crystal & system & functional & remark & ¹⁷O C_Q [MHz] \\
\hline
InGaZnO$_4$ (amorphous, low density, 4.75 g/cm³) & O atom (bonded to 1 In and 2 Ga; 3.03 Å from the defect) at an O vacancy holding two H (charge +2; as one H on metal and a hydroxyl; the missing O was bonded to 2 In and 1 Zn; nearest metals In at 2.0 Å, Zn at 2.5 Å, Zn at 2.8 Å, Zn at 3.7 Å and Ga at 4.0 Å) & HSE06 on r2SCAN geometries & such values missed their lab check; a learned potential made the glass; includes a lasting rearrangement of the glass & 4.73 \\